Computed values

PBEsol predicts that substitutional Sn on the Sb site (SnSb) in Sc4SbTe3 [Cmmm] (site fraction 1/4) has a substitution energy of 0.56 eV.
PBEsol predicts that substitutional K on the Ca site (KCa) in cesium calcium phosphide CsCaP [P4/nmm] (site fraction 1/8) has a substitution energy of 2.72 eV.
vdW-DF-cx predicts that substitutional Hf on the Y site (HfY) in a sheet of yttrium iodide YI3 (site fraction 1/8) (remark: doubtful: it includes the strain energy of another functional's geometry) has a substitution energy of 3.10 eV.
optPBE-vdW predicts that Zr substituting for Hf in HfTi4C2N3 [I4mm] (1 in 5) (remark: doubtful: it includes the strain energy of another functional's geometry) has a substitution energy of 0.25 eV.
PET-OMAD-S (machine-learned potential) predicts that substitutional Si on the As site (SiAs) (site 1 of 4) in hafnium nickel arsenide Hf3Ni4As4 [P1] (site fraction 1/12) has a substitution energy of 0.18 eV.
HSE06 predicts that Zr substituting for Pa in Pa [I4/mmm] (1 in 32) (remark: doubtful: it includes the strain energy of another functional's geometry) has a substitution energy of 0.31 eV.
LDA predicts that an iridium-on-bismuth substitution (site 2 of 2) in GeBi4Te7 [P-3m1] (1 out of 12) (remark: doubtful: it includes the strain energy of another functional's geometry) has a substitution energy of 0.86 eV.
rev-vdW-DF2 gives substitutional Fe on the Sn site (FeSn) in a sheet of SnSeTe (site fraction 1/8) a substitution energy of -0.11 eV.
optB86b-vdW gives substitutional Pb on the Ge site (PbGe) in Ir2LaGeP [Cmme] (site fraction 1/6) (remark: doubtful: it includes the strain energy of another functional's geometry) a substitution energy of 1.79 eV.
r2SCAN+SOC predicts that Te substituting for Se in Pb2Cd2S3Se [R-3m] (1 in 4) (remark: doubtful: it includes the strain energy of another functional's geometry) has a substitution energy of 0.69 eV.
PBEsol gives substitutional H on the O site (H_O) (4-fold site) in wolframite-type VInO4 [P2/c] (site fraction 1/32) a substitution energy of 2.94 eV.
MACE-MPA-0 (machine-learned potential) predicts that Pb substituting for In in In2GaAsSb2 [I-4m2] (1 in 10) has a substitution energy of 0.72 eV.
PBEsol gives substitutional Ru on the Fe site (RuFe) in uranium iron phosphide UFe2P2 [I4/mmm] (site fraction 1/10) a substitution energy of 0.47 eV.
PET-MAD-S 1.6 (machine-learned potential) gives substitutional Cu on the Sn site (CuSn) in tin zirconium niobium sulfide SnZrNb2S8 [P3m1] (site fraction 1/4) (remark: doubtful: it includes the strain energy of another functional's geometry) a substitution energy of 2.40 eV.
PET-OMat-S (machine-learned potential) predicts that substitutional Mo on the Al site (MoAl) in NiAs-type AlP (site fraction 1/24) has a substitution energy of 0.63 eV.
PBEsol predicts that substitutional Sb on the Ge site (SbGe) (site 2 of 4) in scandium niobium germanide Sc2Nb3Ge3 [Amm2] (site fraction 1/12) has a substitution energy of 0.54 eV.